- H⁺ fragment ion production via e⁻ + ReO2H → ReO2 + H⁺ + 2e⁻ in the gas phase: PBE0-D3(BJ)//ωB97X-D3(BJ) (remark: not checked against measurements; a ground state's spin is unsure) thermochemical threshold energy at 0 K 16.84 eV
- formation of the RuBr⁺/Cl⁻ ion pair in electron collisions with free RuClBr molecules: B2GP-PLYP-D3(BJ)//ωB97X-D3(BJ) (remark: not checked against measurements) thermochemical threshold energy at 0 K 8.40 eV
- electron-attachment-induced cleavage of vapor-phase SnO2 into neutral SnO and the atomic oxygen anion: r2SCAN-D4//ωB97X-D3(BJ) (remark: not checked against measurements) thermochemical threshold energy at 0 K 1.12 eV
- the gas-phase dissociative electron attachment e⁻ + MnF3 → MnF2⁻ + F: PBE0-D3(BJ)//ωB97X-D3(BJ) (remark: not checked against measurements) thermochemical threshold energy at 0 K 2.12 eV
- AsH(OH)⁺ formation from gas-phase AsH2(OH) (e⁻ + AsH2(OH) → AsH(OH)⁺ + H + 2e⁻): CCSD(T)//ωB97X-D3(BJ) (remark: not checked against measurements) thermochemical threshold energy at 0 K 11.21 eV
- gas-phase dissociative electron attachment e⁻ + V(OMe)2 → V(OMe)⁻ + OCH3: r2SCAN-D4//ωB97X-D3(BJ) (remark: not checked against measurements) thermochemical threshold energy at 0 K 4.16 eV
- electron-attachment-induced cleavage of vapor-phase RhS2 into neutral RhS and the atomic sulfur anion: PBE0-D3(BJ)//ωB97X-D3(BJ) (remark: not checked against measurements; a ground state's spin is unsure; a species has a lower, rearranged form) thermochemical threshold energy at 0 K 1.16 eV
- the gas-phase dissociative electron attachment e⁻ + W(NtBu) → W⁻ + NtBu: ωB97M-V//ωB97X-D3(BJ) (remark: not checked against measurements) thermochemical threshold energy at 0 K 4.30 eV
- gas-phase dissociative electron attachment e⁻ + Ru(CO)3(tBu-dad) → Ru(CO)3⁻ + tBu-dad, tBu-dad: 1,4-di-tert-butyl-1,4-diazabutadiene: ωB97M-V//ωB97X-D3(BJ) (remark: not checked against measurements) thermochemical threshold energy at 0 K 0.86 eV
- gas-phase reaction e + CoOI2 → CoOI⁺ + I + 2e with rearrangement of the fragment ion: B2GP-PLYP-D3(BJ)//ωB97X-D3(BJ) (remark: not checked against measurements; includes a large, rough spin-orbit shift; a ground state's spin is unsure) thermochemical threshold energy at 0 K 10.49 eV
- electron-impact production of O⁺ from gaseous CaO with neutral Ca and 2 free electrons in the final state: ωB97M-V//ωB97X-D3(BJ) (remark: not checked against measurements) thermochemical threshold energy at 0 K 17.65 eV
- the gas-phase dissociative ionization e⁻ + S(O)H2 → S(O)H + H⁺ + 2 e⁻: PBE0-D3(BJ)//ωB97X-D3(BJ) (remark: not checked against measurements) thermochemical threshold energy at 0 K 15.93 eV
- gas-phase dissociative electron attachment e⁻ + HfCl3(OPh) → HfCl3 + OPh⁻: B2GP-PLYP-D3(BJ)//ωB97X-D3(BJ) (remark: not checked against measurements) thermochemical threshold energy at 0 K 2.49 eV
- the gas-phase dissociative ionization e⁻ + Ga(CF3) → Ga + CF3⁺ + 2 e⁻: B2GP-PLYP-D3(BJ)//ωB97X-D3(BJ) (remark: not checked against measurements) thermochemical threshold energy at 0 K 11.82 eV
- dissociative electron attachment to gas-phase SiH(SH) producing SiH⁻ and SH: PBE0-D3(BJ)//ωB97X-D3(BJ) (remark: not checked against measurements) thermochemical threshold energy at 0 K 2.46 eV
- gas-phase ion-pair formation e⁻ + SiMeF → SiMe⁺ + F⁻ + e⁻: PBE0-D3(BJ)//ωB97X-D3(BJ) (remark: not checked against measurements) thermochemical threshold energy at 0 K 9.98 eV